Computed values

Ru(0001) with one hcp-bound O atom per four top-layer Ru atoms (2×2 periodicity), C atom (in C5H5; bonded to H and 2 C, and to Ru of the surface; C-C 1.43 to 1.47 Å, C-surface Ru 2.24 Å; one of 3 alike) of the adsorbed product of the step RuCp2 → Ru(C5H5)* + C5H5*, adsorbate coverage of 0.99 per nm² by RPBE ΔSCF on r2SCAN+rVV10 geometries (remark: its lab check passed, but had no case like this; the product may have lower forms) => C 1s BE (vs. E_F, one-point calibration to experiment) 284.01 eV
clean Si(100)-p(2×2) with buckled dimers, C atom (bonded to 3 H and N) of intact adsorbed MeNH2, adsorbate coverage of 0.85 per nm² by HSE06 ΔSCF on r2SCAN+rVV10 geometries => C 1s core ionization energy (relative to the vacuum level of the surface with no adsorbate, calibrated using one experimental peak) 291.73 eV
α-cristobalite SiO2(101) surface with 4.9 single silanol groups per nm², C atom (in C12H31MoN4; bonded to 3 H and C; C-C 1.54 Å; one of 3 alike) of the adsorbed product of the step O-H* + Mo(NtBu)2(NMe2)2 → O-Mo(NtBu)(NHtBu)(NMe2)2*, adsorbate coverage of 0.61 per nm² by HSE06 ΔSCF on r2SCAN+rVV10 geometries (remark: its lab check passed, but had no case like this; the product may have lower forms) => C 1s core ionization energy (relative to the vacuum level of the surface with no adsorbate, calibrated using one experimental peak) 290.83 eV
O(2×1)/Mo(110) with threefold-hollow adsorption at θ_O = 0.5, C atom (bonded to H, N and 2 C; one of 2 alike) of intact adsorbed SiH3(NiPr2), adsorbate coverage of 0.89 per nm² by RPBE ΔSCF on r2SCAN+rVV10 geometries (remark: its lab check passed, but had no case like this; at best metastable, as a reacted form is lower; the hole is probably overscreened in this small cell) => C 1s BE (vs. E_F, one-point calibration to experiment) 286.20 eV
Si-terminated bare CoSi2(111) surface (outermost trilayer Si-Co-Si), C atom (bonded to 2 C and N) of intact adsorbed aniline, adsorbate coverage of 0.91 per nm² by RPBE ΔSCF on r2SCAN+rVV10 geometries (remark: its lab check passed, but had no case like this) => C 1s BE (vs. E_F, one-point calibration to experiment) 285.69 eV
hydroxylated monoclinic HfO2(-111), with 2.3 terminal OH and 2.3 bridging OH per nm², C atom (bonded to 2 H and 2 C) of intact adsorbed (3-aminopropyl)triethoxysilane, coverage 0.76 per nm² by PBEsol ΔSCF on r2SCAN+rVV10 geometries (remark: its lab check passed, but had no case like this; partly dissociated, with a bond stretched by over 18%; a bond of the surface opens) => C 1s core ionization energy (relative to the vacuum level of the surface with no adsorbate, calibrated using one experimental peak) 289.81 eV
adsorbate-free W (110) facet, C atom (bonded to 3 H and C) of intact adsorbed EtSH, adsorbate coverage of 0.88 per nm² by r2SCAN ΔSCF on r2SCAN+rVV10 geometries (remark: its lab check passed, but had no case like this; at best metastable, as a reacted form is lower; a charge-transfer final state, so the main line may lie higher) => C 1s BE (vs. E_F, one-point calibration to experiment) 285.31 eV
clean amorphous InGaZnO4 surface, C atom (bonded to O and 2 C, and to O of the surface) of intact adsorbed hexafluoroacetylacetone (enol), adsorbate coverage of 0.86 per nm² by PBEsol ΔSCF on r2SCAN+rVV10 geometries (remark: its lab check passed, but had no case like this; one small patch, and a learned potential made the glass; at best metastable, as a reacted form is lower; a bond of the surface opens) => C 1s core ionization energy (relative to the vacuum level of the surface with no adsorbate, calibrated using one experimental peak) 294.44 eV
amorphous Al2O3 bearing 7.2 OH groups per square nanometer, C atom (bonded to 3 H and C) of intact adsorbed acetic acid, adsorbate coverage of 0.90 per nm² by PBEsol ΔSCF on r2SCAN+rVV10 geometries (remark: one small patch, and a learned potential made the glass; the surface is metastable, as it has a lower form) => C 1s core ionization energy (relative to the vacuum level of the surface with no adsorbate, calibrated using one experimental peak) 291.12 eV
bare (010) surface of NiSi (space group Pnma, b < a and b < c), C atom (bonded to 3 H and C; 3.0 Å above the adsorbate-free surface's top heavy atom; one of 2 alike) of intact adsorbed AlEt3, adsorbate coverage of 0.89 per nm² by RPBE ΔSCF on r2SCAN+rVV10 geometries (remark: its lab check passed, but had no case like this; the thin slab distorts; the surface is metastable, as it has a lower form; at best metastable, as a reacted form is lower) => C 1s BE (vs. E_F, one-point calibration to experiment) 284.18 eV